Computed values

isolated Ti adatom on an unsupported GaS monolayer by rev-vdW-DF2 (remark: not checked against measurements) → binding energy of the free neutral atom to the sheet (positive if bound) 3.47 eV
Al2Y [Fd-3m], Al-Y divacancy by RPBE (remark: the same calculation in r2SCAN missed its lab check on diffusion in compounds) → effective formation energy at 300 °C and exact stoichiometry 2.88 eV
wurtzite GaN alloyed with Ca and Hf at 8.33% and 8.33% of the cation sites, respectively, (0001) layer biaxially strained by -2%, one quasi-random Ga40Ca4Hf4N48 structure, one polar domain by r²SCAN+rVV10 (remark: this method missed its lab check) → d33,f (clamped film, out-of-plane) 2.19 pm/V
single Ta adatom on bare θ-TaN(0001), ending in Ta by RPBE (remark: the same calculation in r2SCAN+rVV10 missed its lab check on barriers) → Ed (hopping, easiest direction) 0.186 eV
a-HfO2 surface, F surface density 6.7 nm⁻², reaction Hf* + 4 F* + 4 Sn(acac)2(g) → Hf vacancy + Hf(acac)4(g) + 4 SnF(acac)(g) at a top Hf atom (originally bonded to 5 F and 1 O), 1.19 nm² surface cell by r²SCAN+rVV10 (remark: this method missed its lab check on which materials etch; one patch of a glass that a learned potential made; the surface is metastable, as it has a lower form) → total reaction energy per atom removed 3.36 eV
amorphous In-Zn oxide (In:Zn = 1:3), Zn atom (bonded to 4 O; 2.38 Å from the defect) at interstitial H (charge -1; as a hydroxyl; nearest metals Zn at 2.4 Å, Zn at 2.5 Å, Zn at 2.6 Å, Zn at 2.6 Å and Zn at 2.7 Å) by LAK on r²SCAN geometries (remark: such values missed their lab check; a learned potential made the glass; it may ionize in a larger cell; metals trap two of the electrons, and in HSE06 such forms are almost never as stable as charge +1) → ⁶⁷Zn quadrupolar coupling constant C_Q -21.6 MHz
Si3H8_ad → SiH3SiH2SiH2_ad + H_ad on TiSi2(021) (C49 phase, Si termination, axes b > c > a) by rev-vdW-DF2 (remark: this method missed its lab check; the barrier may be too low, as DFT didn't follow the whole path) → TS energy vs. gas-phase reactant -0.81 eV
isolated neutral Pt–Au diatomic system, lowest-energy state found, with respect to the isolated atoms by scalar-relativistic PBE0 (remark: not checked against measurements) → two-body interaction energy at 0.45 Å separation 8058.7 eV, two-body interaction energy at 0.5 Å separation 5585.0 eV, two-body interaction energy at 0.6 Å separation 2886.0 eV, two-body interaction energy at 0.7 Å separation 1607.9 eV, two-body interaction energy at 0.8 Å separation 933.8 eV, two-body interaction energy at 0.9 Å separation 559.3 eV
CHCH2CCCH(ads) → CH2CCCH(ads) + CH(ads) on Rh(211) by RPBE//rev-vdW-DF2 → activation barrier relative to the adsorbed reactant 0.76 eV
the aqueous equilibrium [Fe(C6H6O7)(H2O)4]⁺ ⇌ [Fe(C6H5O7)(H2O)3] + H2O + H⁺, ligand, in any protonation state: citrate by PBE0-D3(BJ)/SMD//B3LYP-D4 with 12 explicit outer waters (remark: the same calculation in ωB97M-V/SMD missed its lab check; the method's mean absolute error on like measurements is 2.2 log units) → ionisation constant pKa at 25 °C 0.5
nickel disilicide (NiSi2) [Fm-3m], H substituting for Ni in an off-center position by DFT (PBEsol) (remark: not checked against measurements; the real crystal may never be dilute in its defects) → formation energy relative to the most stable H site in the extreme Ni-rich limit, where a native defect has zero formation energy 1.43 eV, formation energy relative to the most stable H site in the extreme Si-rich limit, where a native defect has zero formation energy 0.00 eV, formation energy relative to the most stable H site, at the midpoint of the chemical potential range 0.37 eV
gas-phase dissociation CoMe2 → CoMe + CH3 by B2GP-PLYP-D3(BJ)//ωB97X-D3(BJ) (remark: not checked against measurements; spin-contaminated; an electronic state is unsure) → bond dissociation energy (BDE) at 0 K 2.44 eV